At the r²SCAN, against HSE06's band edges level, a H interstitial in tetragonal ZnAu2SiTe4 in I-4, No. 82 shows a depth of the donor charge transition level from the CBM of 0.35 eV, an acceptor level position above E_v of 0.24 eV, a trap depth of the deepest defect level, relative to the nearest band edge of 0.24 eV and a formation energy of interstitial H⁺ with the Fermi level at the valence band maximum of 1.32 eV.
According to DFT-r2SCAN, rhombohedral Mg3IrO6 in R-3, No. 148 has a mass density of 5.54 g/cc, an E_hull (compound itself excluded from the hull) of 27 meV/atom and a cohesive energy E_c of 5.00 eV/atom.
According to vdW-DF3-opt2, tetragonal RbPb2I2Br3 in I-42m, No. 121 has a V/N of 34.5 Å^3/atom.
At the r²SCAN+U level, hexagonal Sr2ZnNiO5 in P-62m, No. 189 shows a V/N of 13.3 Å^3/atom.
At the DFT-HSE06 level, La2Hf3O9 in P-3c1 shows a calculated min. direct gap of 5.69 eV.
At the r²SCAN+rVV10 level, the (11-1) surface of monoclinic AsPO5 in C2/c, No. 15 (remark: may be polar) shows a surface formation energy of 1.17 J m⁻².
At the r²SCAN+rVV10 level, monoclinic Zn3Se2S in Cc, No. 9 shows an elastic shear modulus of 32 GPa and a modulus of elasticity in tension of 83 GPa.
At the DFT-r2SCAN level, hexagonal Ru3Pt2 in P6_3/mmc, No. 194 shows a magnetic moment of 0.00 μ_B/atom.
At the DFT-r2SCAN level, the (110) surface of La3Cu3Sb4 in I-43d (remark: on (110), N next to Cu and La, H to La and Sb) shows a NH3 dissociation barrier starting from the gas-phase molecule at the r2SCAN level of 0.07 eV, a r2SCAN NH3* dissociation barrier of 1.09 eV, a transition-state (TS) energy for NH3 splitting at the r2SCAN level of 0.07 eV and a final-state energy for NH3 dissociation onto adjacent sites (r2SCAN) of -0.74 eV.
At the DFT-r2SCAN level, monoclinic Cs5Rb10Cu15SbO4(AsO4)9 in Cm, No. 8 shows a calculated band-gap energy of 2.05 eV.
According to DFT-r2SCAN, tetragonal Cs3Ca2F7 in I4/mmm, No. 139 has a V/N of 20.2 Å^3/atom.
At the DD-r²SCANH with spin-orbit coupling level, monoclinic NbO(AsO4) in P2_1/c, No. 14 shows a calculated band-gap energy of 5.65 eV.
At the DFT-r2SCAN level, hexagonal KPt5 in P6/mmm, No. 191 shows a magnetic moment of 0.00 μ_B/atom.
According to DFT-r2SCAN, the (10-2) surface of monoclinic Mg5Zn2O7 in C2/m, No. 12 has a surface formation energy of 1.02 J m⁻².
According to DFT-HSE06, BaSr16Bi7Sc7WO48 in P-1 has a mass density of 6.35 g/cc and an E_hull (compound itself excluded from the hull) of 33 meV/atom.
According to DFT-r2SCAN, ilmenite-type LiTaO3 has a bulk modulus of 93 GPa. Experimentally, LiTaO3 (trigonal, R3c) has a bulk modulus of 126.36 GPa (298 K, adiabatic, Hill average of single-crystal elastic constants).
At the r²SCAN+U level, monoclinic Ca6Ti5O14H3(OH) in Pm, No. 6 (nonmagnetic calculation) shows a mass density of 3.55 g/cc.
At the DFT-r2SCAN level, tetragonal Zr2GeSiSbTe in P-4m2, No. 115 shows a magnetic moment of 0.00 μ_B/atom.
According to r²SCAN+rVV10, monoclinic Sc2Te3 in P2_1/m, No. 11 has a mass density of 5.23 g/cc, an E_hull (compound itself excluded from the hull) of 46 meV/atom, a cohesive energy E_c of 4.58 eV/atom and a DOS at E_F of 0.04 per eV per atom. In the lab, Sc2Te3 (Sc2Te3 type, rhombohedral, R-3m) shows a density of 5.26 g/cm³ (298 K). In the lab, Sc2Te3 (phase not stated) shows a cohesive energy of 4.38 eV per atom (heats of formation).
At the DD-r²SCANH with spin-orbit coupling level, Ba2Ca3Si2N6 in P-1 shows an excess of the smallest direct bandgap over the fundamental bandgap at the DD-r2SCANH level of 0.06 eV.
At the DFT-HSE06 level, trigonal AgGaP2S6 in P-31c, No. 163 shows a calculated band-gap energy of 1.98 eV.
According to r²SCAN+U, orthorhombic Bi2Mg7NiO11 in Aem2, No. 39 has an elastic shear modulus of 71 GPa and a modulus of elasticity in tension of 176 GPa.
According to DFT-r2SCAN, the (012) surface of orthorhombic Al2TaVN4 in Pmmn, No. 59 has a surface formation energy of 2.60 J m⁻².
At the HSE06, as a correction to r²SCAN+rVV10 level, the (0001) surface of trigonal Bi2Mn(TeO6)(SeO4)2 in P-31c, No. 163 shows an IP_HSE06 of 10.18 eV and a HSE06 electron affinity of the most stable surface of 7.23 eV.
At the DFT-r2SCAN level, monoclinic Zn8Sc3Ti10Ta3O40 in Pm, No. 6 shows a magnetic moment of 0.00 μ_B/atom.
According to r²SCANh, Cu23ZnAs7PoS32 in Cm has a mass density of 4.62 g/cc and an E_hull (compound itself excluded from the hull) of 21 meV/atom.
At the DFT-r2SCAN level, BiScO4 in P4/m shows an E_form of -2.04 eV/atom.
According to DFT-r2SCAN, the (110) surface of orthorhombic Pt4InGe3 in Cmc2_1, No. 36 has a vacuum work function of 4.42 eV.
At the DFT-r2SCAN level, cubic Ca2TiO4 in Fd-3m, No. 227 shows a V/N of 13.4 Å^3/atom.
At the r²SCAN+rVV10 level, hexagonal K2Zn3Bi3 in P6_3/mcm, No. 193 shows a V/N of 36.5 Å^3/atom.
At the DFT-r2SCAN level, the (331) surface of Pd8Au7In3 in Cmmm (remark: on (331), next to Au and Pd) shows a final-state energy for H2 dissociation onto adjacent sites (r2SCAN) of -0.58 eV.
At the r²SCAN+rVV10 level, SrC2-II shows an elastic shear modulus of 17 GPa and a modulus of elasticity in tension of 46 GPa.